Simulation summary

AgAuIn2O4 (#187), at 600 K
functional: r2SCAN
frequency at 50% cumulative lattice thermal conductivity for 100 nm grains: 95 cm⁻¹
frequency at 90% cumulative lattice thermal conductivity for 100 nm grains: 205 cm⁻¹